Simulation summary

r2SCAN+rVV10 predicts that the reaction Al-O + H2 → Al-H + H-O of one molecule with one Al-O bond in amorphous Zr2Al2O7 (at one 1.81 Å bond picked for a low product, with the attacked Al bonded to 5 O, and the leaving O to 2 Al and 1 Zr at angles of 104° and 136° to the bond, with the molecule beside it, before it reacts) (remark: a learned potential made the glass) has a distance from the attacked Al to the leaving O of 1.87 Å, a distance from the attacked Al to the molecule's attacking H of 2.06 Å, a distance from the molecule's attacking H to the transferred H of 0.77 Å and a distance from the leaving O to the transferred H of 2.19 Å.